aluminium nitride (AlN), Ti$_{\mathrm{Al}}$–Hf$_{\mathrm{Al}}$ center, charge -1, spin 3/2, about C1 symmetry, nucleus: Al with 4 N at 1.80 to 1.91 Å, 3.2 Å from the atom with the most spin by DD-PBE0 on HSE06 geometries (remark: the ground state is unsure) => ²⁷Al nuclear quadrupole coupling constant (NQCC) 4.36 MHz, site spin magnetisation (Voronoi-cell integration) 0.015 electrons